{"compound": "threefold-coordinated As with a dangling bond (bonded to three Ga) near the HfO2/GaAs(110) interface", "system": "1.3 Å into the GaAs from interface 1, the upper (110) face of GaAs against HfO2, total charge 0, reaction: As• + HF → As-F + H", "method": "RPBE", "remark": "one path at one site in one model; the released atom ends up bonded, not free; an end point may not be fully relaxed; may include a change elsewhere in the stack; more than one step, with one saddle converged; not checked against measurements", "energy of the transition state relative to the neutral passivated site alone and a free H atom [eV]": -0.18}